formula & system & theory & remark & result \\
\hline
free-standing (011) slab of polar orthorhombic (Pca21) ZrO2 with 6 cation layers & c-axis polarization, per 38 Å² cell: 1 extra OH⁻ on the positive side, 1 extra H⁺ on the negative side & r²SCAN+rVV10 & not checked against measurements & surface stress component parallel to the 5.27 Å lattice vector (positive = tensile) -0.05 N/m; in-plane surface stress normal to the 5.27 Å lattice vector (positive = tensile) 3.61 N/m; unsigned shear surface stress along the cell's 5.27 Å side 0.14 N/m \\
the intermediate in the aqueous cleavage of the Ga-P bond of Ga(OH)2(H2O)-PH2 (a cluster model of GaP) by acid hydrolysis with H3O⁺ & no further explicit waters, etchant at 1 mol/L, hydrolysis; at this point: with the bond whole and no new group other than water on the metal & B3LYP-D4/C-PCM & - & Ga–P distance to the leaving group 2.398 Å \\
SiMe3Cl adsorbed on bare CoSi2(111), ending in a Si-Co-Si trilayer & undissociated, 0.91 molecules/nm² & r²SCAN+rVV10 & - & minimum non-bonding separation of adsorbate Cl from surface Si 3.76 Å; largest adsorption-induced change in Si-Cl bond length 0.011 Å \\
AbA/CaC/AbA-stacked 3-layer MoS2 & site letters run upward, cations lowercase and anions uppercase, doped between two symmetric gate electrodes, Fermi statistics at 300 K, nuclei fixed & r²SCAN+rVV10 & not checked against measurements; rough if the carriers fill a light pocket & Fermi level relative to the valence band maximum at a hole density of 3×10¹³ cm⁻² -84 meV; Fermi level relative to the valence band maximum at a hole density of 1×10¹³ cm⁻² -17 meV; Fermi level relative to the valence band maximum at a hole density of 0.3×10¹³ cm⁻² 25 meV; Fermi energy minus conduction-band-edge energy for a 2D electron concentration of 0.3×10¹³ cm⁻² -46 meV; Fermi energy minus conduction-band-edge energy for a 2D electron concentration of 1×10¹³ cm⁻² -25 meV; Fermi energy minus conduction-band-edge energy for a 2D electron concentration of 3×10¹³ cm⁻² 11 meV \\
the reaction HCOOH* → CHOH* + O* on Ru(0001) precovered with 1.3 (EtCp) per nm² & 1.59 nm² cell & optB88-vdW//rev-vdW-DF2 & the same calculation in rev-vdW-DF2 missed its lab check on clean surfaces' barriers; any barrier to entering the layer is left out & transition-state level on the energy profile, with the gas-phase reactant as zero -0.18 eV \\
missing oxygen atom in amorphous In-Ga-Zn oxide with In, Ga and Zn in the atomic ratio 2:1:1 & 171-atom cell, configuration 7 & HSE06 & a learned potential made the glass; not checked against measurements; corrected for the glass's own relaxation & long-range diffusion barrier relative to the most stable site, q = +2 1.26 eV \\
zinc blende GaN with Y on 4.17% of the cation sites & stress-free, one quasi-random Ga46Y2N48 cell & HSE06 on r²SCAN+rVV10 geometries & not checked against measurements & relative energy (wurtzite phase = 0) 25.5 meV per formula unit \\
MoI4 on Si-terminated tetragonal MoSi2(112) & - & optB88-vdW//rev-vdW-DF2 & the same calculation in rev-vdW-DF2 missed its lab check on binding energies; some starts fell apart, so it may be short-lived & ΔG_ads (harmonic approximation, 200 °C, 10 Pa) -1.92 eV; ΔG_ads (harmonic approximation, 300 °C, 10 Pa) -1.63 eV; ΔG_ads (harmonic approximation, 400 °C, 10 Pa) -1.34 eV \\
second intermediate in the aqueous cleavage of the Ti-O bond of Ti(OH)3-OSi(OH)3 (a cluster model of a silicate of Ti) by HF with H3O⁺ & 3 further explicit waters, etchant at 1 mol/L, its parts already together, a path on which the metal first binds the new group; at this point: with the bond whole and a new group other than water on the metal & B3LYP-D4/C-PCM & - & Ti–O distance to the leaving group 2.074 Å; new Ti–F bond length 1.838 Å; bond angle between the newly attached and departing groups 152 deg \\
(2×2) phase of fcc-site O on Ir(111) at 1/4 ML coverage & surface Ir atom (bonded to H and 9 Ir, and to Al of the adsorbate; 1.1 Å below the adsorbate-free surface's top heavy atom) beside reacted AlHMe2 (split into CH3Al (on Ir and O), H (on Ir) and CH3 (on O)), at a coverage of 0.98/nm² & r²SCAN on r²SCAN+rVV10 geometries & other products may be lower & ground-state q_Bader(Ir) -0.25 e; Q_Bader of Ir (final state, incl. core-hole charge) -0.38 e \\
clean TiO2 anatase (101) & etch step *TiBr2 + HBr(g) → *TiBr2-Br + H (on 1 O) (HBr splitting its H-Br bond; once the site has reacted with 2 HBr), 1.16 nm² slab model & r²SCAN+rVV10 & the reference surface relaxed to a lower form; the saddle covers only a later part of the step; the site starts with other ligands than the equation's; charges from the smooth valence density & total QTAIM charge of the gas-derived atoms at the transition state 0.00 e \\
the reaction Si3H8* → SiH3SiH2SiH2* + H* on Si-terminated C54-TiSi2(111) precovered with 8.8 Si per nm² & 1.36 nm² cell & harmonic transition-state theory on RPBE//rev-vdW-DF2 & the reactant is unbound in this method, so this means little & decadic logarithm of the forward rate coefficient in s⁻¹ at 200 °C 2.7; decadic logarithm of the forward rate coefficient in s⁻¹ at 300 °C 4.3; decadic logarithm of the forward rate coefficient in s⁻¹ at 400 °C 5.4 \\
short-circuited Rh/o-Hf0.5Zr0.5O2/Rh heterostructure (polar Pca2_1 phase, all layers (111)-oriented) & idealized single-domain stack with sharp interfaces, ordered alloy film of 4 cation planes, its in-plane lattice imposed on cubic close-packed Rh, polarization taken as the change from cubic fluorite & r²SCAN+rVV10 & not checked against measurements; rough, as the film has no bulk-like middle & P_⊥ (E = 0, mid-film structure, vs. cubic fluorite) 34.0 μC/cm²; out-of-plane strain at the film center relative to bulk with the same in-plane lattice parameters 0.2 % \\
w-AlN:B with B at 4.17% of cation sites & (0001) film, ε_xx = ε_yy = +3%, single SQS cell (Al46B2N48), lowest unconstrained switching pathway found, 48 f.u. switched & r²SCAN+rVV10 & not checked against measurements & ferroelectric switching barrier 75.1 meV per formula unit \\
amorphous Si3N4 with surface densities of 4.3 NH2 and 4.3 NH per nm² & bis(cyclopentadienyl)dimethylhafnium adsorbed, at a gas pressure of 10 Pa, in a 1.16 nm² simulation cell & transition-state theory on rev-vdW-DF2//r²SCAN+rVV10 & not checked against measurements; one patch of a glass that a learned potential made; the slab has a lower form & log10 of the equilibrium fractional coverage by the intact molecule at 250 °C, ignoring reactions -7.6 \\
(101)-oriented α-cristobalite SiO2 with surface concentrations of 2.4 × 10¹⁴ OSi(CH3)3/cm² and 2.4 × 10¹⁴ OH/cm² & C atom (in C3H6O; bonded to O and 2 C, and to C of the surface) of reacted acetone (turned into C4H9O (with CH3 from the slab, on Si)), at a coverage of 0.61/nm² & r²SCAN+rVV10 & one of several forms of this termination; other products may be lower & C–O bond length 1.44 Å; r(C-C) 1.52 Å; C–C(surface) bond distance 1.52 Å; height h above the top non-H atom of the adsorbate-free slab -0.8 Å \\